Calculated properties

Task: estimate the rev-vdW-DF2 result for Ni(dmap) adsorbed on Al/Ni-terminated NiAl(110) (dmap: 1-dimethylamino-2-propoxide).
Answer: shortest Ni–Al bond length between adsorbate and surface 2.35 Å, shortest Ni_ads–Ni_surf distance 2.35 Å, shortest O–Al bond length between adsorbate and surface 1.83 Å, longest intra-adsorbate C-C bond length 1.53 Å, Ni–O bond distance in the adsorbate 2.04 Å and C–O bond distance in the adsorbate 1.43 Å